PBEsol ΔSCF on r²SCAN+rVV10 geometries predicts that an N atom (bonded to N and C, and to 2 Mo of the surface) of intact adsorbed benzotriazole on half-monolayer (2×1) phase of O in triply coordinated sites on Mo(110) (coverage = 0.89/nm2) (remark: its lab check passed, but had no case like this) has a core-level N 1s binding energy (from the Fermi level, calibrated to one measured line) of 399.86 eV. RPBE ΔSCF on r²SCAN+rVV10 geometries gives an N atom (bonded to 2 C, and to Si of the surface) of intact adsorbed pyridine on bare NiSi(010), in the setting Pnma, whose b is the shortest axis (coverage 0.89 per nm²) (remark: its lab check passed, but had no case like this; the thin slab distorts; the surface is metastable, as it has a lower form) a core-level N 1s binding energy (from the Fermi level, calibrated to one measured line) of 398.84 eV. r²SCAN ΔSCF on r²SCAN+rVV10 geometries predicts that an N atom (in Cl4H5HfN3Ta; bonded to 2 H and Hf; accepting an H bond from N) of the adsorbed product of the step Hf-N-H* + TaCl5 → Hf-N-TaCl4* + HCl (earlier: HfCl4 binds at N-H and loses Cl as HCl, then NH3 replaces the grafted group's Cl with NH2, releasing HCl (three times)) on β-Si3N4(0001) with 6.0 NH2 and 6.0 NH per nm² (coverage 0.67 per nm²) (remark: its lab check passed, but had no case like this; the product may have lower forms) has a core-level N 1s binding energy (from the vacuum level of the adsorbate-free surface, calibrated to one measured line) of 400.98 eV, a core-level N 1s binding-energy shift (relative to the substrate's own line) of 0.56 eV, an initial-state part of the N 1s shift (relative to the substrate's own line) of -0.01 eV and a final-state (screening) part of the N 1s shift (relative to the substrate's own line) of 0.57 eV. r²SCAN ΔSCF on r²SCAN+rVV10 geometries predicts that an N atom (bonded to 2 H and N) of intact adsorbed N2H4 on dried amorphous SiO2 substrate with exposed, strained silicon sites and 1.4 × 10¹⁴ free OH groups per cm² (coverage = 0.69/nm2) (remark: its lab check passed, but had no case like this; one small patch, and a learned potential made the glass; the surface is metastable, as it has a lower form) has a core-level N 1s binding energy (from the vacuum level of the adsorbate-free surface, calibrated to one measured line) of 407.06 eV. PBEsol ΔSCF on r²SCAN+rVV10 geometries predicts that an N atom (bonded to H and 2 C) of gaseous imidazole (in the isolated-molecule limit) has a core-level N 1s binding energy (from the vacuum level, calibrated to one measured line) of 406.80 eV and a core-level N 1s binding-energy shift (relative to N bonded to 3 H in gaseous NH3) of 1.28 eV. PBEsol ΔSCF on r²SCAN+rVV10 geometries gives a surface N atom (bonded to 6 Ti; 1.1 Å below the surface's top heavy atom; one of 12 alike) of bare TiN(111), ending in Ti (remark: its lab check passed, but had no case like this) a core-level N 1s binding energy (from the Fermi level, calibrated to one measured line) of 397.69 eV and a core-level N 1s binding-energy shift (relative to the substrate's own line) of 0.25 eV. PBEsol ΔSCF on r²SCAN+rVV10 geometries gives an N atom (bonded to 2 C and Zr, and to Al of the surface) of intact adsorbed ZrCp(NMe2)3 on pristine RuAl(110) (coverage = 1.00/nm2) (remark: its lab check passed, but had no case like this) a core-level N 1s binding energy (from the Fermi level, calibrated to one measured line) of 398.56 eV. PBEsol ΔSCF on r²SCAN+rVV10 geometries predicts that an N atom (in C6H18N3Zr; bonded to 2 C and Zr; one of 3 alike) of the adsorbed product of the step O-H* + Zr(NMe2)4 → O-Zr(NMe2)3* + HNMe2 on hydroxylated α-Al2O3 (0001) facet with bridge-bonded OH at a surface concentration of 15.3/nm² (coverage = 0.73/nm2) (remark: its lab check passed, but had no case like this; the product may have lower forms) has a core-level N 1s binding energy (from the vacuum level of the adsorbate-free surface, calibrated to one measured line) of 401.56 eV. LAK ΔSCF on r²SCAN geometries predicts that an N atom (bonded to 5 Ti at 2.04 to 2.17 Å; 4.0 Å from the defect's centre; in the electrode's outer plane) at La on Al's site (3.6 Å into the amorphous Al2O3 from the electrode's outer plane) in a stack of amorphous Al2O3 between TiN(001) electrodes with 5.2 more O per nm² (remark: atoms' shifts narrowly missed their lab check; one small model of the interface; the stack has a lower, rebuilt form; includes a wider rearrangement of the stack; atoms move off their sites) has a core-level N 1s binding energy (from the Fermi level, calibrated to one measured line) of 396.22 eV and a core-level N 1s binding-energy shift (relative to the mean line inside the electrode without the defect) of -1.02 eV. RPBE ΔSCF on r²SCAN+rVV10 geometries predicts that an N atom (bonded to 2 Ta of the surface) of reacted NF3 (split into N (on Ta) and 3 × F (on Ta)) on adsorbate-free cubic-phase TaN(100) with structural distortion (coverage = 0.65/nm2) (remark: its lab check passed, but had no case like this; the thin slab distorts; the surface is metastable, as it has a lower form; the slab is probably too thin, so it may be 0.4 eV off; other products may be lower) has a core-level N 1s binding energy (from the Fermi level, calibrated to one measured line) of 396.42 eV and a core-level N 1s binding-energy shift (relative to the substrate's own line) of -2.03 eV. PBEsol ΔSCF on r²SCAN+rVV10 geometries gives an N atom (bonded to 3 H, and to Mg of the surface) of intact adsorbed NH3 on pristine MgO(100) (coverage = 0.71/nm2) a core-level N 1s binding energy (from the vacuum level of the adsorbate-free surface, calibrated to one measured line) of 405.22 eV. PBEsol ΔSCF on r²SCAN+rVV10 geometries predicts that an N atom (in C6H17N3Si; bonded to 2 C and Si, and to W of the surface; N-C 1.47 to 1.48 Å, N-Si 1.85 Å, N-surface W 2.31 Å) of reacted SiH(NMe2)3 (split into C6H18N3Si (on W) and H (on W)) on clean W(110) (coverage = 0.88/nm2) (remark: its lab check passed, but had no case like this; other products may be lower) has a core-level N 1s binding energy (from the Fermi level, calibrated to one measured line) of 399.26 eV. HSE06 ΔSCF on r²SCAN+rVV10 geometries gives an N atom (in C6H18HfN3; bonded to 2 C and Hf; N-C 1.45 Å, N-Hf 2.04 Å) of the adsorbed product of the step Hf(NMe2)4 → Hf(NMe2)3* + NMe2* on bare r-TiO2(110) (rutile phase) (coverage = 0.87/nm2) (remark: its lab check passed, but had no case like this; the product may have lower forms) a core-level N 1s binding energy (from the vacuum level of the adsorbate-free surface, calibrated to one measured line) of 403.42 eV. RPBE ΔSCF on r²SCAN+rVV10 geometries gives an N atom (in C8H24N4Ta; bonded to 2 C and Ta; N-C 1.44 to 1.45 Å, N-Ta 2.03 Å) of reacted Ta(NMe2)5 (split into C8H24N4Ta (on Si and Ti) and C2H6N (on Ti)) on bare (001) surface of C54-TiSi2 (coverage = 0.64/nm2) (remark: its lab check passed, but had no case like this; the thin slab distorts; the surface is metastable, as it has a lower form; other products may be lower) a core-level N 1s binding energy (from the Fermi level, calibrated to one measured line) of 398.07 eV. HSE06 ΔSCF on r²SCAN+rVV10 geometries gives an N atom (in C9H17HfN2; bonded to 2 C and Hf, and to Hf of the surface; one of 2 alike) of the adsorbed product of the step HfCp(NMe2)3 → Hf(C5H5)(NMe2)2* + NMe2* on clean m-HfO2(-111) (coverage = 0.76/nm2) (remark: its lab check passed, but had no case like this; the product may have lower forms) a core-level N 1s binding energy (from the vacuum level of the adsorbate-free surface, calibrated to one measured line) of 403.39 eV. r²SCAN ΔSCF on r²SCAN+rVV10 geometries gives an N atom (in C9H24HfN3; bonded to 2 C and Hf) of the adsorbed product of the step O-H* + Hf(NEtMe)4 → O-Hf(NEtMe)3* + HNEtMe on hydroxylated monoclinic ZrO2 (-111) facet with 4.5 μ-OH groups per nm² (coverage = 0.75/nm2) (remark: its lab check passed, but had no case like this; the product may have lower forms) a core-level N 1s binding energy (from the vacuum level of the adsorbate-free surface, calibrated to one measured line) of 402.07 eV. PBEsol ΔSCF on r²SCAN+rVV10 geometries predicts that a surface N atom (bonded to 3 Al, and to C of the adsorbate; 0.1 Å above the adsorbate-free surface's top heavy atom) beside reacted acetylacetone (enol) (split into C5H7O2 (on Al and N) and H (on N)) on pristine AlN(10-10) (coverage = 1.08/nm2) (remark: its lab check passed, but had no case like this; other products may be lower) has a core-level N 1s binding energy (from the vacuum level of the adsorbate-free surface, calibrated to one measured line) of 401.95 eV and a core-level N 1s binding-energy shift (relative to the substrate's own line) of 0.60 eV. r²SCAN ΔSCF gives an N atom (bonded to 5 Ti at 1.98 to 2.42 Å; 0.3 Å into the electrode from the electrode's outer plane) in a stack of metal-insulator-metal stack of monoclinic (010) HfO2 with (001) TiN electrodes and an additional oxygen dose of 7.5 × 10¹⁴ atoms/cm² (remark: atoms' shifts narrowly missed their lab check; one small model of the interface) a core-level N 1s binding energy (from the Fermi level, calibrated to one measured line) of 396.14 eV and a core-level N 1s binding-energy shift (relative to the mean line inside the electrode) of -0.93 eV. r²SCAN ΔSCF gives an added N atom (bonded to 2 W at 2.03 to 2.14 Å and 2 Hf at 2.13 to 2.15 Å; 1.7 Å into the monoclinic HfO2(010) from the electrode's outer plane) at N on O's site (1.7 Å into the monoclinic HfO2(010) from the electrode's outer plane) in a stack of W(110)/monoclinic HfO2(010)/W(110) with an excess of 5.6 O atoms nm⁻² (remark: atoms' shifts narrowly missed their lab check; one small model of the interface; the oxide's binding energies are probably too high) a core-level N 1s binding energy (from the Fermi level, calibrated to one measured line) of 396.50 eV. HSE06 ΔSCF on r²SCAN+rVV10 geometries gives an N atom (bonded to 3 Si of the surface) of reacted NF3 (split into N (on Si) and 3 × F (on Si)) on Si(100)-(2×1) with one OH and one H coadsorbed on each dimer in a non-alternating arrangement along the row (coverage = 0.85/nm2) (remark: other products may be lower) a core-level N 1s binding energy (from the vacuum level of the adsorbate-free surface, calibrated to one measured line) of 401.51 eV. RPBE ΔSCF on r²SCAN+rVV10 geometries predicts that an N atom (bonded to 2 N) of gaseous 1,3-diisopropyltriazene (Htriaz) (in the isolated-molecule limit) has a core-level N 1s binding energy (from the vacuum level, calibrated to one measured line) of 406.16 eV and a core-level N 1s binding-energy shift (relative to N bonded to 3 H in gaseous NH3) of 0.64 eV. PBEsol ΔSCF on r²SCAN+rVV10 geometries gives an N atom (in C8H24N4Ta; bonded to 2 C and Ta; N-C 1.44 to 1.46 Å, N-Ta 2.05 Å) of reacted Ta(NMe2)5 (split into C8H24N4Ta (on Ru) and C2H6N (on Ru)) on clean Ru(0001) (coverage = 0.99/nm2) (remark: its lab check passed, but had no case like this; other products may be lower) a core-level N 1s binding energy (from the Fermi level, calibrated to one measured line) of 398.17 eV. RPBE ΔSCF on r²SCAN+rVV10 geometries gives an N atom (bonded to 2 C and Sn; one of 4 alike) of gaseous tetrakis(ethylmethylamido)tin (Sn(NEtMe)4) (in the isolated-molecule limit) a core-level N 1s binding energy (from the vacuum level, calibrated to one measured line) of 403.05 eV and a core-level N 1s binding-energy shift (relative to N bonded to 3 H in gaseous NH3) of -2.47 eV. PBEsol ΔSCF on r²SCAN geometries gives an N atom (bonded to 5 Ti at 2.00 to 2.15 Å; 2.1 Å from the defect's centre; 1.1 Å into the electrode from the electrode's outer plane that the polarization points towards) (the higher in binding energy of 2 such) at a Ti vacancy (in the electrode's outer plane that the polarization points towards) in a stack of orthorhombic Hf0.5Zr0.5O2 between TiN(111) electrodes with 5.6 more O per nm² (remark: atoms' shifts narrowly missed their lab check; one small model of the interface; the oxide has a head-to-head domain wall) a core-level N 1s binding energy (from the Fermi level, calibrated to one measured line) of 397.17 eV, a core-level N 1s binding-energy shift (relative to the mean line inside the electrode without the defect) of -0.06 eV, an initial-state part of the N 1s shift (relative to the mean line inside the electrode without the defect) of -0.13 eV and a final-state (screening) part of the N 1s shift (relative to the mean line inside the electrode without the defect) of 0.07 eV.